La4Te2Se2H3F (Cm) by optB86b-vdW (remark: doubtful: it includes the strain energy of another functional's geometry) → energy relative to the composition-weighted average of La₂TeSeH₂ and La₂TeSeF₂ in their P-6m2 forms 3.278 meV atom⁻¹